Simulation summary

crystal; space group; case; theory; remark; result
ZrSi7; Fm-3m; on the lattice of ZrAl7; r2SCAN meta-GGA; doubtful; electronic density of states near the Fermi level (within about 0.2 eV) 0.408 states/eV per atom
Lu-Mo compound LuMo5; P4/mmm, #123; -0.5% strain applied along the [100] axis; r2SCAN meta-GGA; -; "electronic density of states near the Fermi level (within about 0.2 eV) 0.727 states/eV per atom; energy relative to the unstrained structure 0.425 meV per atom; uniaxial stress σ (positive in tension) -1.508 GPa"
In-Ga compound InGa; P4/mmm, #123; constrained to the InSn lattice; r2SCAN meta-GGA; -; electronic density of states near the Fermi level (within about 0.2 eV) 0.456 states/eV per atom
Y-V-Al compound YV2Al4; I4/mmm, #139; -; DFT-LDA; -; electronic density of states near the Fermi level (within about 0.2 eV) 0.609 states/eV per atom
calcium copper silicide CaCu2Si; P6_3/mmc, #194; -; GGA-PBEsol; -; "electronic density of states near the Fermi level (within about 0.2 eV) 0.362 states/eV per atom; modulus of rigidity (Hill average) 41.66 GPa; Young's modulus E in the Hill approximation 105.1 GPa; elastic tensor component C11 191.2 GPa; elastic tensor component C12 67.76 GPa; elastic tensor component C13 21.74 GPa"
Au-Ag-Sn compound Au2AgSn; P4/mmm, #123; -; HSE06 hybrid DFT; -; "electronic density of states near the Fermi level (within about 0.2 eV) 0.244 states/eV per atom; mean Fermi speed 11.19 10⁵ m/s"
Mo-W compound Mo5W; P4/mmm, #123; -; r²SCAN+SOC; doubtful; electronic density of states near the Fermi level (within about 0.2 eV) 0.486 states/eV per atom
BaPt4Cd; F-43m; +1% biaxial strain in the (001) plane; HSE06 hybrid DFT; -; "electronic density of states near the Fermi level (within about 0.2 eV) 0.475 states/eV per atom; energy relative to the unstrained structure 1.969 meV per atom; mean in-plane stress σ_∥ (positive = tensile) 1.653 GPa"
Y-Ru-Al compound YRuAl; P-6m2, #187; -; DFT-LDA; -; "electronic density of states near the Fermi level (within about 0.2 eV) 0.639 states/eV per atom; mean Fermi speed 4.773 10⁵ m/s"
L12 NbRh3; -; +3% (110) biaxial strain; GGA-PBEsol; -; "electronic density of states near the Fermi level (within about 0.2 eV) 0.611 states/eV per atom; mean Fermi speed 4.913 10⁵ m/s; energy relative to the unstrained structure 43.91 meV per atom; mean in-plane stress σ_∥ (positive = tensile) 15.64 GPa"
ThSi2-type YSi2; -; -; WC; -; electronic density of states near the Fermi level (within about 0.2 eV) 0.399 states/eV per atom
Cu-Zn compound CuZn5; R32, #155; -; HSE06 hybrid DFT; -; electronic density of states near the Fermi level (within about 0.2 eV) 0.151 states/eV per atom